{"compound": "4H-SiC", "space_group": "P63mc", "system": "cobalt interstitial, 4H polytype, charge 0, spin 1/2, about Cs symmetry, nucleus: Si with 4 C at 1.86 to 1.98 Å and 1 Co at 2.24 Å, 2.24 Å from the atom with the most spin", "method": "HSE06", "remark": "this charge is never the stable one; the isotropic part lacks core polarization", "smallest-magnitude principal value of the ²⁹Si hyperfine tensor [MHz]": 11.0, "middle principal silicon-29 HFC value by magnitude [MHz]": 11.7, "largest-magnitude principal value of the ²⁹Si hyperfine tensor [MHz]": 11.8}
{"compound": "diamond cubic Si", "space_group": "Fd-3m", "system": "interstitial Hf, charge +2, spin 1, about C3v symmetry, nucleus: Si with 4 Si at 2.33 to 2.52 Å and 1 Hf at 2.52 Å, 2.52 Å from the atom with the most spin, mean of 3 alike", "method": "HSE06", "remark": "the ground state is unsure; the isotropic part lacks core polarization", "smallest-magnitude principal value of the ²⁹Si hyperfine tensor [MHz]": -7.60, "middle principal silicon-29 HFC value by magnitude [MHz]": -7.74, "largest-magnitude principal value of the ²⁹Si hyperfine tensor [MHz]": -11.6}
{"compound": "beta-Si3N4", "space_group": "P63/m", "system": "interstitial N, charge -2, spin 1/2, about C1 symmetry, nucleus: Si with 5 N at 1.76 to 1.86 Å, 1.76 Å from the atom with the most spin", "method": "HSE06", "remark": "this charge is never the stable one; the isotropic part lacks core polarization", "smallest-magnitude principal value of the ²⁹Si hyperfine tensor [MHz]": 27.2, "middle principal silicon-29 HFC value by magnitude [MHz]": 28.7, "largest-magnitude principal value of the ²⁹Si hyperfine tensor [MHz]": 29.9}